Compound & Symmetry & Case & Method & Result \\
\hline
HgSnS2 & P4/mmm & - & vdW-DF-C09 & min. optical phonon freq. at Γ (imag. as negative) 42.35 1/cm \\
wurtzite GaN & P63mc & - & r2SCAN & min. optical phonon freq. at Γ (imag. as negative) 136.8 1/cm \\
B20 CoSi & P213 & +1.5% biaxial strain in the (111) plane & PBE & min. optical phonon freq. at Γ (imag. as negative) 175.0 1/cm \\
Sr2OsH6 & Fm-3m & - & PBEsol & min. optical phonon freq. at Γ (imag. as negative) 132.4 1/cm; mean electronic dielectric constant ε∞ 4.422 \\
BaPbZr2O6 & Pm & - & LDA & min. optical phonon freq. at Γ (imag. as negative) -50.56 1/cm \\
L10 FeNi & - & (001) biaxial strain, ε = -4.5% & PBEsol & min. optical phonon freq. at Γ (imag. as negative) 205.8 1/cm \\
zinc-blende GaSb & F-43m & (001) plane strained biaxially by +4.5%, remaining dimensions unchanged & MACE-MPA-0 (machine-learned potential) & min. optical phonon freq. at Γ (imag. as negative) 176.4 1/cm \\
Cu3Ga & Pm-3m & - & MACE-MPA-0 (machine-learned potential) & min. optical phonon freq. at Γ (imag. as negative) 139.5 1/cm \\
ScNaO2 & I41/amd & - & PBE & min. optical phonon freq. at Γ (imag. as negative) 111.0 1/cm \\
InAlPAs & P3m1 & +0.5% biaxial strain in the (0001) plane & GFN1-xTB (tight binding) & min. optical phonon freq. at Γ (imag. as negative) 19.82 1/cm \\
ordered Cd0.5Hg0.5Se & P3m1 & -0.75% [1-100] uniaxial strain & PET-OMat-S (machine-learned potential) & min. optical phonon freq. at Γ (imag. as negative) 28.64 1/cm \\
γ-AlTi & P4/mmm & uniaxial strain ∥ [100]: +2%, transverse dimensions constant & PBE & min. optical phonon freq. at Γ (imag. as negative) 255.9 1/cm \\
TiO2(B) & C2/m & - & GFN1-xTB (tight binding) & min. optical phonon freq. at Γ (imag. as negative) 102.4 1/cm \\
wurtzite Si0.5Ge0.5 & - & (0001) biaxial strain, ε = +1% & PET-OMat-S (machine-learned potential) & min. optical phonon freq. at Γ (imag. as negative) 72.07 1/cm \\
L10 NiCo & P4/mmm & at p = 5 GPa & MEAM (force field) & min. optical phonon freq. at Γ (imag. as negative) 239.9 1/cm \\
ZnGeN2 & R3m & - & LDA & min. optical phonon freq. at Γ (imag. as negative) 123.4 1/cm \\
rutile SnO2 & - & (001) plane strained biaxially by +3.6%, remaining dimensions unchanged & rigid-ion Morse (force field) & min. optical phonon freq. at Γ (imag. as negative) 162.0 1/cm \\
NbSi & Cmmm & - & PET-OMat-S (machine-learned potential) & min. optical phonon freq. at Γ (imag. as negative) -90.94 1/cm \\
alpha-In2CdSe4 & - & shear strain of +4.5% between the [110] and [001] directions & PBEsol & min. optical phonon freq. at Γ (imag. as negative) 49.49 1/cm \\
W3NbS8 & P-6m2 & - & GFN1-xTB (tight binding) & min. optical phonon freq. at Γ (imag. as negative) 12.47 1/cm \\
NiPtCoFe & Pmmm & - & SevenNet-l3i5 (machine-learned potential) & min. optical phonon freq. at Γ (imag. as negative) 61.50 1/cm \\
InGa3N4 & P3m1 & - & PET-OMat-S (machine-learned potential) & min. optical phonon freq. at Γ (imag. as negative) 78.97 1/cm \\
KSrAu2Al2 & Cm & - & PET-OMat-S (machine-learned potential) & min. optical phonon freq. at Γ (imag. as negative) 46.15 1/cm \\
Si2GeSn & P-4m2 & -1.2% biaxial strain in the (001) plane & PBE & min. optical phonon freq. at Γ (imag. as negative) 79.44 1/cm \\